Relaxed structures from a DFT study of the aqueous cleavage of the In-O bond of In(OH)2(H2O)-OIn(OH)2(H2O) (a cluster model of In2O3) by Cl⁻; 3 further explicit waters

They can include metastable forms and fragments. Learned potentials proposed many of the starting structures.

An intermediate (1 Cl, 14 H, 2 In and 10 O atoms, charge -1, singlet), relaxed in B3LYP-D4 in a continuum of water:
27
pbc="F F F"
O 0.589 -2.656 -2.4
In -0.189 -0.909 -1.531
O -1.569 -0.51 -3.078
O 1.478 0.449 -2.271
O -0.815 0.768 -0.321
In 0.409 1.948 1.074
O 1.597 2.375 -0.615
O -1.293 3.043 1.573
O 0.772 0.116 2.092
Cl 1.964 3.236 2.64
O 1.38 -1.386 0.085
O -1.415 -1.364 2.324
O -1.666 -2.119 -0.215
H 0.099 -2.844 -3.213
H -2.034 0.315 -2.879
H 1.575 1.253 -1.628
H 1.268 0.822 -3.141
H 2.484 2.66 -0.35
H -1.06 3.681 2.263
H -1.675 0.575 0.08
H 1.387 0.218 2.834
H 1.341 -2.321 0.336
H 1.207 -0.854 0.933
H -2.149 -0.791 2.592
H -0.605 -0.773 2.315
H -1.485 -3.072 -0.254
H -1.593 -1.862 0.753

The products' complex (1 Cl, 14 H, 2 In and 10 O atoms, charge -1, singlet), relaxed in B3LYP-D4 in a continuum of water:
27
pbc="F F F"
O 1.213 -2.607 -2.133
In -0.15 -1.833 -0.738
O 0.35 0.138 -1.771
O 2.046 1.064 1.372
O -1.636 -0.684 0.258
In 0.62 2.573 1.053
O 0.056 3.889 2.558
O -0.821 1.025 1.947
O -0.478 2.337 -0.729
Cl 2.275 4.196 0.032
O -1.809 -2.062 -2.444
O -0.625 -3.69 0.16
O 1.465 -1.348 0.792
H 1.365 -3.541 -1.929
H 1.304 0.252 -1.899
H -0.234 3.041 -1.349
H 1.685 -0.363 1.008
H -0.593 3.456 3.134
H -1.616 1.451 2.302
H -1.16 0.322 1.262
H -2.486 -1.368 -2.377
H -1.433 -1.962 -3.334
H -1.286 -3.551 0.854
H -2.24 -1.29 0.712
H 0.014 1.013 -1.353
H 1.283 -1.773 1.644
H 2.891 1.314 0.97

The products' complex (1 Cl, 14 H, 2 In and 10 O atoms, charge -1, singlet), relaxed in B3LYP-D4 in a continuum of water:
27
pbc="F F F"
O -0.001 -3.754 -1.502
In -0.196 -1.781 -0.874
O -1.954 -1 -1.808
O 0.629 1.839 -0.725
O -1.171 -1.568 0.998
In 0.755 1.653 1.542
O 0.874 3.711 1.703
O -1.305 0.922 1.405
O 2.337 0.328 1.183
Cl 0.748 1.213 4.014
O 1.75 -2.067 0.392
O 1.042 -0.405 -1.9
O -2.101 1.508 -1.107
H -0.775 -3.998 -2.032
H -1.856 -1.057 -2.77
H 1.993 -1.141 0.746
H -0.31 1.984 -0.976
H 0.9 4.089 0.811
H -1.715 1.233 0.556
H -1.272 -0.115 1.294
H 2.859 0.249 1.996
H 1.608 -2.624 1.174
H 1.971 -0.664 -1.807
H -0.627 -1.962 1.697
H 0.858 0.952 -1.191
H -2.94 1.905 -1.381
H -2.1 0.546 -1.439

The reactants' complex (1 Cl, 14 H, 2 In and 10 O atoms, charge -1, singlet), relaxed in B3LYP-D4 in a continuum of water:
27
pbc="F F F"
O -1.331 1.245 -3.156
In -0.944 -0.006 -1.517
O -2.352 1.049 -0.097
O 0.896 -0.999 -2.583
O -0.212 -1.136 0.213
In 0.196 -0.188 2.083
O 0.619 -1.284 3.781
O 0.651 1.823 1.699
O 2.465 -0.612 1.597
Cl 3.384 0.275 -1.241
O 0.542 1.624 -0.903
O -2.257 -1.545 -2.1
O -1.911 0.164 2.24
H -1.966 0.8 -3.737
H -3.278 0.896 -0.342
H -0.207 -1.431 4.266
H 1.756 -0.65 -2.232
H 0.903 -0.798 -3.534
H 1.576 2.011 1.918
H 0.533 -1.695 -0.056
H 2.696 -1.551 1.681
H 1.456 1.316 -1.102
H 0.563 1.773 0.102
H 2.749 -0.35 0.684
H -2.19 -2.273 -1.464
H -2.243 0.711 0.881
H -2.093 0.832 2.918
